Computed values

triclinic CdHgZn2Se3Te (space group P1) / HSE06 / energy of formation: -0.65 eV per atom
trigonal Pb4Cd2Se5Te (space group P-3m1) / PBEsol (remark: doubtful: the gap is so narrow that the bands may be inverted) / hole mass (harmonic mean over directions): 0.177 m_e
orthorhombic HfZrZnGa (space group F222) / HSE06 / density of states within about 0.4 eV of the Fermi level: 0.537 states/eV per atom
tetragonal Pb3Zn2Te5 (space group I-4m2) / PET-OMat-S (machine-learned potential) (remark: without LO-TO splitting) / top optical phonon: 158 cm⁻¹
monoclinic Mg2Zn3CdSe4Te2 (space group Cm) / r2SCAN / hole mass (harmonic mean over directions): 0.422 m_e / highest zone-centre vibration of the computed cell: 319.5 cm⁻¹ / energy of mixing from MgZn2Se2Te and MgCd2Se2Te in the P3m1 structure: 2.733 meV/atom
orthorhombic WRuIrRh (space group Pmmm) / HSE06 / energy of formation: -0.32 eV per atom
monoclinic ZrTi2O6 (space group Cm), external pressure of 5 GPa / PBEsol / volume: 11.1 Å³ per atom
tetragonal TaRe3 (space group P4/nmm) / r2SCAN / theoretical band gap: 0.00 eV
tetragonal ZrIn3 (space group I4/mmm), +2.4% biaxial strain parallel to (001), zero out-of-plane strain / LDA / density of states within about 0.2 eV of the Fermi level: 0.394 states/eV per atom / mean Fermi velocity: 5.814 10⁵ m/s / energy relative to the unstrained cell: 15.61 meV/atom / mean in-plane stress, positive in tension: 5.156 GPa
orthorhombic CaGa2Se2Te2 (space group Cccm) / PBEsol (remark: doubtful) / mean electronic relative permittivity: 9.275 / mean lattice thermal conductivity at 300 K: 1.209 W/(m K) / mean lattice thermal conductivity at 300 K with a single isotope of each element: 1.222 W/(m K) / long-wavelength refractive index (mean over directions): 3.045
monoclinic ZrVS4 (space group Cm) / HSE06+D3(BJ) / lowest optical phonon at the zone centre (negative if imaginary): 88.99 cm⁻¹
tetragonal Al3P2As (space group I-4m2), external pressure of 3 GPa / PBEsol / volume: 20.5 Å³ per atom
tetragonal YNi2GeP (space group I4mm) / LAK (remark: doubtful: it includes the strain energy of another functional's geometry) / energy of formation: -0.80 eV per atom
NaCl-type MgSe, -1.2% axial strain in the [001] direction / r2SCAN / theoretical smallest direct gap: 3.467 eV [experimental value: unstrained MgSe (zincblende, F-43m): band gap = 4.0 eV]
tetragonal TiTaSb (space group I4/mmm) / WC / density of states within about 0.2 eV of the Fermi level: 0.640 states/eV per atom
rhombohedral SrPtCuZn (space group R3m), +0.8% axial strain in the [1-100] direction / PBEsol (remark: without LO-TO splitting) / top optical phonon: 228 cm⁻¹